First-principles data

| Compound | Symmetry | Method | Formation energy [eV/atom] | observed |
|---|---|---|---|---|
| HfZrSiO₆ | C2/c, monoclinic | DFT-PBE | -3.19 | - |
| Ba₂MnO₃ | C222₁, orthorhombic | r²SCANh | -2.57 | - |
| MnFe₂Sb₃O₁₂ | I4₁md, tetragonal | r²SCAN+U | -1.73 | - |
| LiBiTe2 | P3m1 | rev-vdW-DF2 | -0.50 | - |
| VO | P6̄m2, hexagonal | r²SCAN+U+rVV10 | -2.11 | VO (face-centred cubic, Fm-3m): formation enthalpy -431.8 kJ/mol (298 K) |
| double perovskite Ca₂CoTeO₆ | - | r²SCAN+U | -2.25 | - |
| InReO4F2 | P-1 | r²SCAN+rVV10 | -2.08 | - |
| AgGaGeSe4 | I-4 | r²SCANh | -0.48 | - |